First-principles data

## Fe7N2 (C222_1)
r²SCAN results
G-modulus: 63 GPa
E-modulus: 167 GPa

## Cd2SCl2 (P-3m1)
HSE results
theoretical band-gap energy: 3.02 eV